First-principles data

We ran DFT-LDA on Ba2AuCu (R3m) (+2.4% uniaxial strain along [1-100]) and found that its near-Fermi-level density of states (DOS, window half-width ≈ 0.2 eV) is 0.680 states/eV per atom and its Fermi-surface average of v_F is 3.500 10⁵ m/s. We ran r2SCAN meta-GGA on Cr₂V (Fd-3m) (on the lattice of NbCr2) and found that its near-Fermi-level density of states (DOS, window half-width ≈ 0.2 eV) is 1.210 states/eV per atom, its spin polarization near the Fermi level is 32.00 % and its maximum site-projected spin moment is 0.395 μ_B. We ran optPBE-vdW on CuSrO₂ (Cmcm) (-1% biaxial strain in the (010) plane) (remark: doubtful: a missing or small moment may come from starting with too little spin, or none) and found that its near-Fermi-level density of states (DOS, window half-width ≈ 0.2 eV) is 0.184 states/eV per atom. When Sc₃GeSe₂ (Immm) (+3% uniaxial strain along [100]) is calculated with HSE06 hybrid DFT, the near-Fermi-level density of states (DOS, window half-width ≈ 0.2 eV) is 0.259 states/eV per atom, the energy relative to the unstrained structure is 7.043 meV per atom and the axial stress under uniaxial loading (tensile positive) is 3.653 GPa. We ran r2SCAN meta-GGA on In2SiSTe2 (P3m1) and found that its near-Fermi-level density of states (DOS, window half-width ≈ 0.2 eV) is 0.228 states/eV per atom. When Au6BSn2 (Fm-3m) is calculated with BLYP, the near-Fermi-level density of states (DOS, window half-width ≈ 0.2 eV) is 0.319 states/eV per atom. We ran r2SCAN meta-GGA on L12 Pt₃Ti (Pm-3m) (+2% uniaxial strain along [111], other dimensions held) and found that its near-Fermi-level density of states (DOS, window half-width ≈ 0.2 eV) is 0.367 states/eV per atom, its Fermi-surface average of v_F is 2.710 10⁵ m/s, its energy relative to the unstrained structure is 8.047 meV per atom and its axial stress under uniaxial loading (tensile positive) is 8.310 GPa. When Zn₂MoTa₃C₂ (P3m1) is calculated with rev-vdW-DF2, the near-Fermi-level density of states (DOS, window half-width ≈ 0.2 eV) is 0.314 states/eV per atom.